First-principles data

Within r²SCAN with semicore states, an In atom (bonded to 6 O at 2.04 to 2.34 Å) in In2O3 with an amorphous structure (defect-free, quenched sample 3) (remark: such values missed their lab check, which had only other elements; a learned potential made the glass) is found to have an indium-115 quadrupolar coupling C_Q of -248 MHz.

Within RPBE//rev-vdW-DF2, c-[CH2CH2CH2CH2CH2CH] adsorbed on RuAl(100) with Al termination (remark: the same calculation in rev-vdW-DF2 missed its lab check) is found to have an E_form using CH4 gas and H2 gas as references of 5.26 eV.

Within a collision-limit estimate on PBE0-D3(BJ), the gas-phase reaction Si(OMe)3(OiPr) → Si(OMe)2(OiPr) + OMe (remark: not checked against measurements) is found to have a log10 of an upper bound on the high-pressure rate constant in s⁻¹ at 200 °C of -34.2, a log10 of an upper bound on the high-pressure rate constant in s⁻¹ at 300 °C of -24.8 and a log10 of an upper bound on the high-pressure rate constant in s⁻¹ at 400 °C of -18.2.

Within rev-vdW-DF2//r²SCAN+rVV10, the reaction Rh* + 2 Hhfac(g) → Rh(hfac)2(g) + H2(g) at the added Rh atom (originally bonded to 3 Rh) on Rh(111) carrying one adatom (1.55 nm² cell) (remark: not checked against measurements; its electronic state is in doubt; r2SCAN+rVV10's magnetism here may be an artefact) is found to have a ΔE_rxn per atom removed (overall reaction) of 0.19 eV.

Within transition-state theory on optB88-vdW//r²SCAN+rVV10, trimethylamine adsorbed on pristine (100) surface of TiN (1.16 nm² cell) (remark: not checked against measurements) is found to have an activation energy of non-dissociative desorption at 250 °C (Arrhenius) of 0.97 eV, a log10 of the molecular desorption rate constant in s⁻¹ at 150 °C of 5.3, a log10 of the molecular desorption rate constant in s⁻¹ at 250 °C of 7.5, a log10 of the molecular desorption rate constant in s⁻¹ at 350 °C of 9.0 and a log10 of the molecular desorption rate constant in s⁻¹ at 450 °C of 10.1.

A C atom (bonded to H, 2 C and Sc; C-C 1.42 to 1.43 Å, C-Sc 2.43 Å) of intact adsorbed ScCp3 on (101) surface of α-cristobalite SiO2 with a single-silanol density of 4.9 nm⁻² (coverage 0.61 per nm²) was studied in PBEsol ΔSCF on r²SCAN+rVV10 geometries (remark: its lab check passed, but had no case like this; partly dissociated, with a bond stretched by over 18%), where its C 1s core-level binding energy (CLBE, from the surface's pre-adsorption vacuum level, aligned to one measured peak) equals 288.56 eV.

Within rev-vdW-DF2, one molybdenum atom incorporated on the iridium sublattice of IrSi at 0.8 Å below the silicon-terminated (011) face (axes b < a < c) is found to have a perpendicular height of molybdenum measured from the outermost atoms of the clean surface of -0.86 Å, an off-centre displacement of the molybdenum atom of 0.21 Å, a nearest-neighbor Mo–Si distance of 2.47 Å, a nearest-neighbor Mo–Ir distance of 2.67 Å, a Bader effective charge of Mo of 0.53 e and a maximum host-atom displacement Δr_max of 0.34 Å.

Within PBEsol, Mo migration by the interstitial mechanism in 4H-SiC (P63mc) (path: the lowest for long-range travel within one plane, charge +1) (remark: a rival form or path lies close; not checked against measurements) is found to have an activation volume for migration (positive when the barrier increases with pressure) of 4.5 Å3.

Within HSE06 on r²SCAN geometries, a Zn atom (bonded to 4 O; 3.07 Å from the defect) at an O vacancy holding two H (charge 0; as two H on metals; the missing O was bonded to 2 In and 2 Zn; nearest metals Zn at 2.1 Å, Zn at 2.2 Å, In at 2.2 Å, In at 2.5 Å and Zn at 3.5 Å) in non-crystalline In–Ga–Zn oxide with [In]:[Ga]:[Zn] = 1:1:2 (remark: such values missed their lab check; a learned potential made the glass) is found to have a QCC C_Q for Zn-67 of 26.8 MHz.

Within PBEsol, H at the Σ9 (114)[1-10] symmetric tilt grain boundary in bcc Mo (one solute atom per 0.84 nm²) (remark: the same calculation in r2SCAN missed its lab check) is found to have an E_seg at the most stable segregation site, relative to an interstitial site in bulk Mo (negative if bound) of -0.96 eV.

Within ωB97M-V//PBE0-D3(BJ), the gas-phase reaction TaCl4(NHiPr) → TaHCl4 + HN=CMe2 (remark: not checked against measurements; the saddle lies below the separated products) is found to have an enthalpy of activation, ΔH‡, at T = 298 K for one step of 149.4 kJ mol⁻¹, a ΔG^‡ for one step at 298 K, 1 bar of 153 kJ mol⁻¹, a ΔG^‡ for one step at 500 K, 1 bar of 154 kJ mol⁻¹ and a ΔG^‡ for one step at 700 K, 1 bar of 156 kJ mol⁻¹.

The reaction O-H* + PH2(tBu) → O-PH(tBu)* + H2 (PH2(tBu) = (tert-butyl)phosphine) on a-Si2N2O with NH2, OH and NH surface densities of 1.7, 3.4 and 3.4 nm⁻² (1.18 nm² cell) was studied in HSE06-D3(BJ)//r²SCAN+rVV10 (remark: r2SCAN+rVV10 missed its lab check on barriers; its edge-sharing tetrahedra may be unusually reactive; one patch of a glass that a learned potential made; the slab has a lower form), where its transition-state energy relative to the adsorbed state equals 2.60 eV and its ΔE‡ relative to the separated reactants equals 1.97 eV.

An O dopant on an As site (OAs) in zinc-blende gallium arsenide (charge 0, spin 1/2, about C3v symmetry, nucleus: As with 4 Ga at 2.45 to 2.46 Å, 6.21 Å from the atom with the most spin, mean of 3 alike) was studied in r²SCAN on HSE06 geometries (remark: this charge is never the stable one; the isotropic part lacks core polarization; in a test radical the isotropic part was over 25% off the all-electron value), where its isotropic part of the ⁷⁵As hyperfine interaction equals 55.2 MHz and its ⁷⁵As dipolar hyperfine coupling A_dip (A∥ = A_iso + 2A_dip) equals 5.85 MHz.

Within LAK on r²SCAN geometries, an In atom (neighbours O at 2.01, 2.07, 2.08 and 2.58 Å; H at 1.89 Å; nearest metal Ga at 3.07 Å; 1.89 Å from the defect) at an O vacancy holding one H (charge +1; as H on metal; the missing O was bonded to 2 In and 2 Zn; nearest metals In at 2.0 Å, Zn at 2.2 Å, In at 2.3 Å, Zn at 2.6 Å and In at 3.4 Å) in non-crystalline In–Ga–Zn oxide with [In]:[Ga]:[Zn] = 4:2:3 (remark: such values missed their lab check, which had only other elements; a learned potential made the glass; the sign means little, as η is near 1) is found to have an indium-115 quadrupolar coupling C_Q of 149 MHz and a quadrupolar asymmetry parameter ηQ of 0.99.

Within RPBE//rev-vdW-DF2, CH2NH* → CH2* + NH* on Ir(111) is found to have an activation energy (Ea) relative to the adsorbed reactant state of 1.43 eV and a TS energy vs. gas-phase reactant of 0.44 eV.

A Ga atom (neighbours O at 1.82, 1.83, 1.86 and 1.91 Å; nearest metal Zn at 3.00 Å) in amorphous In-Ga-Zn oxide (In:Ga:Zn = 2:2:1) (defect-free, quenched sample 8) was studied in r2SCAN (remark: not checked against measurements; a learned potential made the glass), where its Ga 1s binding energy shift without final-state effects, relative to the Ga average in the defect-free film equals 0.10 eV.